Simulation summary

## a-InGaZnO (In:Ga:Zn = 5:1:3) with one O atom replaced by N
HSE06 (relaxed in HSE06) results
remark: a learned potential made the glass; not checked against measurements, and a related check on crystals missed
standard deviation over sites of the effective correlation energy U: 0.64 eV